Calculated properties

ZnRu$_{2}$O$_{5}$ [Pmn2$_{1}$, orthorhombic] by r²SCAN -> mass density 6.69 g/cm³, energy relative to competing phases 32 meV per atom, cohesion energy 4.81 eV/atom, total DOS at the Fermi energy 0.28 per eV per atom
V(AsO$_{3}$)(O$_{2}$) [Cc, monoclinic], (100) surface by r²SCAN (remark: may be polar) -> surface formation energy 0.18 J/m²
CuMgOF2 [P6_3/mmc] by r²SCAN (remark: the magnetic order is undecided) -> maximum local magnetic moment 0.14 μB, μ_0M_s 0.04 T, absolute value of the spin polarization at E$_{F}$ 43 %, E(lowest non-FM order) − E(FM) 3 meV per magnetic atom
B$_{2}$O$_{2}$S [P2$_{1}$/m, monoclinic] by r2SCAN+rVV10 -> atomic volume 16.2 Å³ per atom
LaTaTcO$_{6}$ [C2/m, monoclinic] by r2SCAN, by a search for non-collinear orders -> total magnetic moment allowing for noncollinear order 0.00 μB per formula unit
Al$_{4}$O$_{5}$ [P-1, triclinic] by r²SCAN -> formation energy from the elements -2.98 eV/atom
CuCrTiO4 [P-1] by r2SCAN+U -> atomic volume 11.9 Å³ per atom
Al$_{4}$As$_{2}$Se$_{3}$ [Cc, monoclinic] by r²SCAN -> mass density 3.76 g/cm³, energy relative to competing phases 2 meV per atom, cohesion energy 3.91 eV/atom